Computed values

Ru(10-12) GB with S_Ru at the compressed site by r²SCAN (our DFT code, on a learned potential's structure) → RA 0.5622 fΩ m²
oxygen on Ag(111) at +2% strain by BEEF-vdW (Quantum ESPRESSO) → adsorption energy of oxygen at a coverage of 1/4 ML -0.301 eV, adsorption-induced work-function shift ΔΦ at θ = 1/4 ML 1.22 eV
As-for-Si substitution in layer 1 of a-Ti0.50Si0.50/Si interface sample 11 (site 1, NN: 3 Ti + 3 Si) by r²SCAN → dopant-induced volume change ΔV 0.168 Å^3, post-dopant-removal residual energy 0.00023 eV, magnitude of the residual volume change after removing the dopant 0.0040 Å^3
Se_Si at the a-Ti0.33Si0.67/Si contact (plane 2, site 1, 4 Si neighbours, sample 1) by a tunnelling model on r²SCAN (VASP, relaxed) → log₁₀[ρc/(Ω cm²)] -9.38